Simulation summary

monoclinic F8Nb3O10Ta3 in Cm, start: r²SCAN by G0W0 from r²SCAN → quasiparticle renormalization factor Z at E_F from G₀W₀ on top of r²SCAN 0.53, quasiparticle band narrowing at the Fermi energy (G₀W₀ on top of r²SCAN) 4 %, width of the occupied bands in r²SCAN-based single-shot GW 0.42 eV
NaCaIn4N4 in P2/m, start: r²SCAN by G0W0 from r²SCAN → quasiparticle renormalization factor Z at E_F from G₀W₀ on top of r²SCAN 0.63, quasiparticle band narrowing at the Fermi energy (G₀W₀ on top of r²SCAN) -3 %, width of the occupied bands in r²SCAN-based single-shot GW 6.44 eV
ZrNb2C3 in P-3m1, start: r²SCAN by G0W0 from r²SCAN → quasiparticle renormalization factor Z at E_F from G₀W₀ on top of r²SCAN 0.74, quasiparticle band narrowing at the Fermi energy (G₀W₀ on top of r²SCAN) -2 %, width of the occupied bands in r²SCAN-based single-shot GW 7.23 eV
Na2SnNb3O9 in P3c1, start: r²SCAN by G0W0 from r²SCAN → quasiparticle renormalization factor Z at E_F from G₀W₀ on top of r²SCAN 0.60, quasiparticle band narrowing at the Fermi energy (G₀W₀ on top of r²SCAN) 3 %, width of the occupied bands in r²SCAN-based single-shot GW 0.41 eV